r²SCAN+rVV10 gives the (210) surface of B20 CoSi in P213 (no spin) a work function of 4.94 eV. Measurements on CoSi (P213) find a work function of 4.87 eV (polycrystal). GGA-PBEsol predicts that Y₃Zr₂N₄(01-13) in No. 164 has a work function of 2.63 eV. r²SCAN predicts that BaPdGa(013) in No. 62 has a work function of 2.56 eV. r²SCAN predicts that NiPdTe(201) in No. 129 (treated as non-magnetic) has a work function of 4.69 eV. r²SCAN gives SrBi₃(100) in No. 221 a work function of 4.08 eV. r²SCAN gives the (103) surface of Ta2Si in I4/mcm a work function of 4.13 eV. r²SCAN predicts that ScHf₃N(010) in No. 31 has a work function of 3.43 eV. r²SCAN predicts that Li₆In₃Sn(100) in No. 11 has a work function of 3.10 eV. r²SCAN predicts that Mn₃Pd₅(221) in No. 65 has a work function of 4.57 eV. r²SCAN predicts that Sc₂BiTe(100) in No. 57 has a work function of 3.44 eV. r²SCAN+rVV10 gives B2 ScAl(111) a work function of 3.98 eV. r²SCAN+rVV10 predicts that the (103) surface of Ni3CuBe2 in P4/mmm (no spin) has a work function of 5.16 eV. r²SCAN gives A15 V₃As(310) a work function of 4.01 eV. r²SCAN predicts that BaPd₃Au₂(11-20) in No. 191 has a work function of 3.91 eV. r²SCAN predicts that Hf₆ON₂(10-11) in No. 162 has a work function of 3.11 eV. r²SCAN+rVV10 predicts that La₃BiO(111) in No. 221 has a work function of 3.23 eV. GGA-PBEsol predicts that ordered PdIn₀.₅Al₀.₅(110) in No. 123 has a work function of 4.67 eV. r²SCAN predicts that Li₂SrAl₂Ge₂(10-14) in No. 166 has a work function of 3.20 eV. r²SCAN predicts that Chevrel-phase SmMo₆S₈(01-12) has a work function of 5.13 eV. r²SCAN gives Hf₂GaC(10-10) in No. 194 a work function of 3.78 eV. r²SCAN gives SrPt₃O₆(021) in No. 65 a work function of 4.80 eV. r²SCAN gives CaBe2Ge2-type SmNi₂As₂(112) (treated as non-magnetic) a work function of 4.12 eV. r²SCAN predicts that the (11-20) surface of ScFe3Si2 in P6/mmm has a work function of 3.99 eV. r²SCAN predicts that the (331) surface of Heusler Ni2NbGa in Fm-3m (no spin) has a work function of 4.66 eV.